DFT results

According to DFT-PBEsol, TaRhCoPt (Pmmm) (+1% uniaxial strain along [001], other dimensions held) has an avg. NN distance r_NN of 2.673 angstrom, a minimum distance from Ta to its nearest neighbors of 2.673 angstrom and a distance from tantalum to the furthest atom in its first coordination sphere of 2.731 angstrom.
According to DFT-HSE06, Pb7SnS6Se2 (C2/m) (-1.5% biaxial strain in the (100) plane) has a distance from selenium to the furthest atom in its first coordination sphere of 3.056 angstrom and a (100) out-of-plane strain of 1.481 %.
At the rVV10 level, C16H8N2 (P-1, triclinic) shows a harmonic average of the effective mass of holes over crystal directions of 2.945 m₀.
At the DFT-PBEsol level, BaC4O4 (I41/amd) (remark: doubtful) shows a m_e* of 4.94 m₀.